Q: What does r2SCAN+rVV10 and r2SCAN give for Sr3Ca3As4P2 [P-62m]?
A: The maximum thickness-shear electromechanical coupling coefficient k² is 1.0 %, the maximum e_31,f of a clamped film is 0.21 C m⁻² and the maximum harvesting FOM (e_31,f)²/(ε_0ε_r) is 0.52 GPa.